r2SCAN+U predicts that Fe5Nb(PO4)6 (R3) has an incompressibility of 136 GPa.
at 0 K, r2SCAN gives ordered Mg0.2Zn0.8O (P3m1) a largest component of the clamped Pockels tensor of 3.96 pm/V, a maximum clamped EO figure of merit n³r/εr (εr in the field direction) of 3.55 pm/V and a clamped n³r along the optimal direction of 30.7 pm/V.
a fit to the RPA's screening (on r2SCAN's bands) predicts that RbNa2NbO4 (I-42m) has a range-separation parameter μ of 1.31 Å⁻¹.
r2SCAN+rVV10 gives the BaAl2Se2S2(011) surface (Cccm) a surface energy γ of 0.4 J m-2.
r2SCAN+rVV10 gives the (213) surface of CsHg3Bi (I4mm) a surface energy γ of 0.4 J m-2.
DFT-r2SCAN gives praseodymium cobalt boride (Pr5Co19B6) (P6/mmm) a density ρ of 8.30 g/cm3, a decomposition energy ΔEd (compound minus competing phases) of 90 meV per atom and a D(EF) of 0.54 per eV per atom.
DFT-HSE06 gives thulium platinum telluride (Tm5Pt2Te2) (Cmcm) a heat of formation of -1.3 eV atom⁻¹.
DFT-r2SCAN predicts that the (011) surface of aluminum vanadium oxide (Al2VO5) (Cmcm) has a surface energy γ of 1.0 J m-2.